First-principles data

[ωB97X-D3(BJ)] gaseous TiF4(CO)⁻, doublet, anion of: carbonyltetrafluorotitanium: vibrational zero-point energy = 0.367 eV, highest harmonic frequency = 2225 1/cm
[HSE06 on r2SCAN+rVV10 geometries] freestanding (100)-oriented film of rocksalt MgO (Fm-3m, 6 cation layers thick), nothing adsorbed on either face (remark: not checked against measurements): specific surface energy (mean of both faces) = 0.98 J/m^2, energy relative to the bulk rock salt (Fm-3m) phase = 178.1 meV per cation, magnitude of the vacuum-level step across the film = 0.01 eV
[r2SCAN with semicore states] In-Ga-Zn oxide (amorphous, 2:1:3 metal atomic ratio), Ga atom (bonded to 4 O at 1.83 to 1.88 Å), quenched structure 1, no defects (remark: such values missed their lab check; a learned potential made the glass): ⁷¹Ga NMR quadrupolar coupling parameter C_Q = -21.9 MHz
[rev-vdW-DF2] HI adsorbed on Al/Ni-terminated NiAl(110) precovered with 4.3 I per nm², 0.94 nm² cell: intramolecular I–H bond length of the adsorbed species = 1.64 Å